First-principles data

- Au4Pd6YCa (Immm, No. 71): r2SCAN mean Y–neighbor distance (6 nearest neighbors) 3.093 Å
- Cu3Ga2YO6 (C2/m, No. 12): HSE06 mean Y–neighbor distance (6 nearest neighbors) 2.250 Å, mean Ga–neighbor distance (6 nearest neighbors) 2.017 Å
- YIn5O9 (Cm): r2SCAN mean Y–neighbor distance (6 nearest neighbors) 2.282 Å, mean In–neighbor distance (6 nearest neighbors) 2.231 Å